Computed values

| crystal | symmetry | system | method | remark | result |
|---|---|---|---|---|---|
| bare Ni(111) substrate | - | ordered monolayer of the carboxylic acid C7H5F9O2 (R-COOH → RCOO* + ½ H2, R = 1H,1H,2H,2H-perfluorohexyl), 2.4 molecules per nm², 1 per cell | optB88-vdW on rev-vdW-DF2 geometries | not checked against measurements; uncertain by about 0.2 μB | spin moment of the ferromagnetic slab after coating minus that before 0.2 μB per molecule |
| tetragonal TiAl | P4/mmm | Br interstitial, most stable site, Br next to 2 Al and 4 Ti, host Al displaced off the lattice sites | DFT (r2SCAN) | run without spin, though r2SCAN would give the crystal moments; rough, from a coarse k-mesh | relaxation volume ΔV$_{rel}$ 29.9 Å3 |
| diamond-cubic Ge | Fd-3m | lattice vacancy adjacent to N on a lattice site, at the measured lattice, charge -2, spin 1/2, about Cs symmetry, nucleus: Ge with 4 Ge at 2.45 to 2.47 Å, 4.32 Å from the atom with the most spin, mean of 2 alike | PBEsol on HSE06 geometries | probably depends on the cell's size; sensitive to the k-mesh; the isotropic part lacks core polarization | isotropic ⁷³Ge hyperfine constant -4.11 MHz; ⁷³Ge dipolar hyperfine constant T (A∥ = a$_{iso}$ + 2T) -0.90 MHz |
| gas-phase reaction Ru(C5Me5)2 → Ru(C5Me5) + C5Me5 | - | - | a collision-limit estimate on r2SCAN-D4//PBE0-D3(BJ) | not checked against measurements | log10 of the upper-bound first-order rate constant (s⁻¹) in the high-pressure limit at 200 °C -40.3; log10 of the upper-bound first-order rate constant (s⁻¹) in the high-pressure limit at 300 °C -29.5; log10 of the upper-bound first-order rate constant (s⁻¹) in the high-pressure limit at 400 °C -21.9 |